Calculated properties

| formula | space group | system | method | remark | result |
|---|---|---|---|---|---|
| α-cristobalite SiO2(101) with 4.9 NH2 per nm² | - | etch step (*O)3Si(NH2) + HF(g) + HF(g) → (*O)2SiF(NH2) + *OH + HF(g) (HF breaking the Si-O back bond, with a second HF as the proton's relay), 1.63 nm² cell | HSE06-D3(BJ)//r2SCAN+rVV10 | not checked against measurements; the surface is metastable, as it has a lower form | energy change on co-adsorbing the two unreacted molecules (negative means bound) -1.40 eV; E(separated products) − E(separated reactants) 0.46 eV; ΔE_rxn (separated reactants → separated products, best site found) -0.43 eV; final-state energy relative to the separated reactants (products still adsorbed) -0.13 eV |
| gaseous CrF | - | name: chromium monofluoride | binary-encounter-Bethe (BEB) theory on G0W0 levels//ωB97X-D3(BJ) | not checked against measurements | peak electron-impact TICS 5.86 Å²; electron kinetic energy at the ionisation cross-section peak (E_peak) 96 eV |
| alpha-GaN | - | complex of zinc incorporated on the gallium sublattice and zinc incorporated on the gallium sublattice (Zn_Ga–Zn_Ga), charge 0, spin 1, about Cs symmetry, nucleus: N with 2 Ga at 1.93 Å and 2 Zn at 2.06 Å, with the most spin | PBEsol on HSE06 geometries | probably depends on the cell's size | a_iso(¹⁴N) 5.75 MHz; nitrogen-14 anisotropic hyperfine parameter (A∥ − a)/2 5.52 MHz; ¹⁴N quadrupole coupling constant e²qQ/h 1.09 MHz; atomic spin population (Voronoi partitioning) 0.380 electrons |
| a-GaZnO (Ga:Zn = 1:5) | - | O atom (bonded to 4 Zn; 3.93 Å from the defect) at interstitial H (charge -1; as a hydroxyl; nearest metals Zn at 2.3 Å, Zn at 2.4 Å, Zn at 2.5 Å, Ga at 2.5 Å and Zn at 2.7 Å) | LAK on r2SCAN geometries | such values missed their lab check; a learned potential made the glass; metals trap two of the electrons, and in HSE06 such forms are almost never as stable as charge +1; includes a lasting rearrangement of the glass | ¹⁷O quadrupole coupling constant (C_Q) -1.64 MHz |
| the reaction Cu(acac)2* → Cu(acac)* + acac* on Al/Cu-terminated θ-CuAl2(101) | - | acac: acetylacetonate | RPBE//rev-vdW-DF2 | this method puts whole depositions too far uphill | reaction energy for separately adsorbed reactants and products -0.81 eV |
| a Si vacancy with added 4 H near the interface of amorphous SiO2 on amorphous InGaZnO4 | - | 1.8 Å into the amorphous SiO2 from interface 1 | TASK | one site in one model; shallow levels aren't counted | energetically favored charge state with the Fermi level at the top of the valence band of amorphous InGaZnO₄ 1 e; most stable charge state when EF lies at the CBM of a-InGaZnO₄ 0.00 e |
| Si₂Cl₆* → 2 SiCl₃* on Si-terminated C54 TiSi₂(111) with 3.7 CH₃CH(CH₃)O/nm² preadsorbed | - | periodic surface cell of 1.36 square nanometres | harmonic transition-state theory on rev-vdW-DF2 | this method missed its lab check on clean surfaces' barriers; the surface itself rearranges; the barrier may be too high, as the path starts above the reactants' lowest state; the layer rearranges into a higher form than its reference, and a lower one may exist; only an estimate, as no saddle converged; may be too fast, as any rise to the separated fragments isn't counted | log₁₀ of the forward rate constant kf (s⁻¹) at 200 °C -6.9; log₁₀ of the forward rate constant kf (s⁻¹) at 300 °C -3.5; log₁₀ of the forward rate constant kf (s⁻¹) at 400 °C -1.1 |
| pristine Cu(110) | - | ordered monolayer of the phosphonic acid C18H39O3P (R-PO(OH)2 → RPO3H* + ½ H2, R = octadecyl), 3.72 molecules per square nanometre, with 1 in the computational cell | optB88-vdW on rev-vdW-DF2 geometries | not checked against measurements; noisy by about 0.05 eV | bare-substrate work function 4.76 eV |
| the reaction Ti(CH3)(NH2)Cp2* → Ti(NH2)Cp2* + CH3* on N/Ti-terminated TiN(100) | - | - | RPBE//rev-vdW-DF2 | this method puts whole depositions too far uphill | reaction energy for separately adsorbed reactants and products 0.29 eV |
| Y on Ru's site in amorphous Ru50Zr50 | - | mean over sites | RPBE on r2SCAN geometries | not checked against measurements; a learned potential made the glass; only 1 site gave a value; sites were chosen for an easy hop of the host's atom | energy barrier for hopping into an adjacent Ru vacancy 0.19 eV |
| H-terminated Si(110) (one H per surface Si atom) | - | etch step (*Si)(*SiH)2Si(OCH3) + HF(g) → (*Si)(*SiH)SiF(OCH3) + *SiH2 (HF breaking the Si-Si chain bond), lateral cell size: 1.25 nm² | HSE06-D3(BJ)//r2SCAN+rVV10 | its k-points omit Γ, so the gap may be too wide | computed Eg of the thin slab before reaction, surface states included 2.52 eV; slab HOMO energy vs. vacuum before the reaction step -5.30 eV; LUMO level of the slab before the etch step (E_vac = 0) -2.78 eV; computed electronic band gap of the thin slab in the transition structure, with surface states included 2.48 eV; computed HOMO–LUMO gap of the thin slab with the reaction products adsorbed, including surface states 2.49 eV |
| O₂ adsorption on the bare tetragonal-phase SrTiO₃(001) slab, SrO termination | - | 0.83 intact molecules per nm² | rev-vdW-DF2//r2SCAN+rVV10 | not checked against measurements; the real surface's reconstruction is left out | E_slab+ads − E_slab − E_ads,free -0.26 eV |
| PbS | Fm-3m, cubic | mode I cleavage on (111), fracture surfaces ending in Pb and S layers respectively, originally 1.73 Å apart | r2SCAN | - | tensile stress across the cleavage plane when rigidly opened by 1.05 Å 15.9 GPa; tensile stress across the cleavage plane when rigidly opened by 1.4 Å 12.7 GPa; tensile stress across the cleavage plane when rigidly opened by 1.9 Å 7.36 GPa; tensile stress across the cleavage plane when rigidly opened by 2.6 Å 3.24 GPa; tensile stress across the cleavage plane when rigidly opened by 3.6 Å 1.16 GPa |
| single Co adatom on the Ru(0001) surface whose outermost layer is one-quarter Sb | - | - | PBEsol | the added element's arrangement is assumed | place-exchange energy with a surface atom -1.839 eV |
| a single W adatom at a B step (with a triangular microfacet) of Ag(111) | - | - | RPBE | the adatom is metastable, as it's lower once it enters or rearranges the surface | step-foot site energy referenced to the terrace -0.700 eV |
| MgO | Fm-3m, cubic | platinum incorporated on the magnesium sublattice (Pt_Mg), μ_tot(q = +2) = 0 μB, μ_tot(q = +1) = 1 μB | HSE06 + one-dimensional multiphonon theory | the carrier changes its orbital on the way; from an extrapolated curve; other routes probably dominate; such values missed their lab check badly, and real capture can be far faster | σn(T = 300 K) for direct multiphonon capture of an electron at a defect of charge +2 1.1e-17 cm²; σn(T = 150 K) for direct multiphonon capture of an electron at a defect of charge +2 1.1e-17 cm²; σn(T = 450 K) for direct multiphonon capture of an electron at a defect of charge +2 2.3e-17 cm²; nonradiative electron capture coefficient at room temperature, direct multiphonon emission, for a center initially in charge state +2 2.1e-10 cm³/s; activation energy of the electron capture cross-section near 300 K, charge state +2 0.03 eV |